Calculated properties

Calculations on TiSi3O8 in Pmmm with r2SCAN meta-GGA yield a density ρ of 4.245 g cm⁻³, an avg. NN distance r_NN of 1.784 Å, a unit-cell edge length a of 2.724 Å, a b-axis length of 6.098 Å, a c-axis lattice parameter of 6.125 Å and a mean bond length between the Ti site and its 6 nearest neighbours of 1.902 Å. With evGW0@r2SCAN, we obtain for Mg2SnO4 in Imma a theoretical lowest direct bandgap of 4.306 eV. Calculations on MoSiB4 in Immm (at the lattice parameters of MoAlB4) with BEEF-vdW yield a D(E) averaged from about 0.2 eV below to about 0.2 eV above E_F of 0.275 states/eV per atom. Calculations on cubic ZnRbF3 with DD-RSH-CAM yield a theoretical band-gap energy of 10.27 eV. Calculations on BiSeI in P6_3mc with optB86b-vdW yield an effective mass of electrons of 0.68 mₑ. Calculations on Ac4SeS3Cl4 in P-43m with HSE06 hybrid DFT (remark: doubtful: it includes the strain energy of another functional's geometry) yield an energy of mixing ΔE_mix (reference states: AcSCl and AcSeCl, both in space group F-43m) of 2.626 meV per atom. With r2SCAN meta-GGA, we obtain for In4Al3P6Bi in Cm an E_f of -0.42 eV atom⁻¹. Calculations on WCo2Si6 in C222 with PBEsol+DMFT yield a largest long-lived d-shell local moment in the paramagnetic state of 0.226 Bohr magnetons, a maximum equal-time d-shell moment of 1.376 Bohr magnetons and a quasi-particle mass in units of the bare band mass of 1.238. With r2SCAN meta-GGA, we obtain for CdMgSi2As4 in I-4 (-2.4% uniaxial strain parallel to [110]) a static dielectric constant of 12.0. Calculations on CrW4 in I4/m with HSE06 hybrid DFT (remark: without LO-TO splitting) yield a highest Γ-point phonon frequency of 305 cm-1. With r2SCAN meta-GGA, we obtain for RbPN2 in Fd-3m an isotropic shear modulus μ (Hill approximation) of 129.2 GPa, a Hill-averaged Young's modulus of 314.7 GPa, an elastic stiffness constant C11 of 291.7 GPa, an elastic stiffness constant C12 of 133.3 GPa and an elastic stiffness constant C44 of 179.3 GPa. Calculations on Be6S5O in P31m with DD-r2SCANH yield a theoretical lowest direct bandgap of 5.447 eV. With r2SCAN meta-GGA, we obtain for NbVMo2 in F-43m a mean atomic volume of 15.5 A^3/atom. With LAK, we obtain for Hf2CO in P4/nmm (remark: doubtful: it relaxed to a cell whose proportions differ from the given one's by over 8%) a D(E) averaged from about 0.2 eV below to about 0.2 eV above E_F of 0.157 states/eV per atom. With HSE06 hybrid DFT, we obtain for Ti2Hf2CN3 in P4mm a theoretical band-gap energy of 0.00 eV. Calculations on Zn3Ta in P-6m2 with DFT (PBEsol) yield an elastic stiffness constant C13 of 74.64 GPa, an elastic stiffness constant C33 of 226.2 GPa, an elastic stiffness constant C44 of 63.82 GPa, a Drude plasma energy ħω_p averaged over directions of 5.617 eV, an ω_p (basal plane) of 6.298 eV and a mean ρ_0 × λ over crystal directions of 9.942 10⁻¹⁶ Ω m².